α-quartz SiO2 (P3221), Zr on Si's site next to interstitial Cu, charge +2, spin 1/2, about C1 symmetry, nucleus: Cu with 4 O at 1.88 to 2.28 Å, part of the defect and with the most spin
functional: HSE06
remark: not checked against measurements; the sign means little, as η is near 1
copper-63 quadrupolar coupling constant: 75.8 MHz
η: 0.99

alpha-aluminum oxide, Cu–N defect pair (Cu_i–N_O), charge +2, spin 1, about C1 symmetry, nucleus: Cu with 5 O at 1.93 to 2.01 Å, 1 N at 1.94 Å and 2 Al at 2.26 to 2.28 Å, part of the defect and with the most spin
functional: DD-PBE0 on HSE06 geometries
remark: not checked against measurements
copper-63 quadrupolar coupling constant: 79.8 MHz

wurtzite zinc(II) oxide, Mg–Cu defect pair (Mg_Zn–Cu_Zn), charge 0, spin 1/2, about C1 symmetry, nucleus: Cu with 4 O at 1.89 to 2.04 Å, part of the defect and with the most spin
functional: DD-PBE0 on HSE06 geometries
remark: not checked against measurements
copper-63 quadrupolar coupling constant: -146 MHz